PbIn4Ge3Te4 (space group Pm, monoclinic), (001) biaxial strain, ε = +1.5% | PET-OMat-S+D3(BJ) (machine-learned potential) | strain energy Es 3.244 meV/atom | mean biaxial stress (tension positive) 1.031 GPa
PdFr2F5 (space group P4/mmm, tetragonal), (001) biaxial strain, ε = -0.5% | PET-MAD-S 1.6 (machine-learned potential) | strain energy Es 0.143 meV/atom | mean biaxial stress (tension positive) -0.209 GPa
AlGa7N4P4 (space group P3m1, trigonal), sheared by +3.38% between the [0001] and [11-20] axes | PET-OMat-S (machine-learned potential) | strain energy Es 2.768 meV/atom | shear stress τ 1.630 GPa
rhombohedral CuLaO3, uniaxial strain ε = +2% along [11-20] | PET-MAD-S 1.6 (machine-learned potential) | strain energy Es 2.180 meV/atom | uniaxial stress (+ tensile, − compressive) 3.288 GPa
CoLaO3 (space group R-3c, rhombohedral), (0001) biaxial strain, ε = +1% | DFT-r2SCAN | strain energy Es 2.323 meV/atom | mean biaxial stress (tension positive) 3.595 GPa
NbPdSi (space group Pnma), -1% uniaxial strain along [100] | PET-MAD-S 1.6 (machine-learned potential) | strain energy Es 0.771 meV/atom | uniaxial stress (+ tensile, − compressive) -1.631 GPa
orthorhombic MoO3, +1.6% (100) biaxial strain, out-of-plane dimension fixed | rev-vdW-DF2 | strain energy Es 4.295 meV/atom | mean biaxial stress (tension positive) 3.665 GPa
TaNbMo8 (space group P4/m), +1% biaxial strain in the (100) plane | CHGNet 0.3.0 (machine-learned potential) | strain energy Es 1.767 meV/atom | mean biaxial stress (tension positive) 1.737 GPa